Compound; Symmetry; Functional; Drude plasma frequency [eV]; r.m.s. Fermi speed [×10⁵ m/s]; Product of electrical resistivity ρ and carrier mean free path λ [×10⁻¹⁶ Ω m²]; Lowest Drude plasma frequency [eV]; Maximum plasma frequency [eV]; Resistivity × MFP along the best axis [×10⁻¹⁶ Ω m²]
AlRh2V; P4/mmm; r2SCAN meta-GGA; 4.23; 4.54; 13.4; 3.29; 5.66; 8.08
Ba4Cu11Te8S2; Pm; r2SCAN meta-GGA; 1.22; 2.53; 90.4; 0.49; 1.93; 37.6
ReSiZr; P-62m; r2SCAN meta-GGA; 2.25; 3.70; 37.8; 1.74; 3.01; 21.0
La2Ir4InSi3; P-4m2; r2SCAN meta-GGA; 3.82; 4.34; 15.7; 3.03; 4.15; 13.7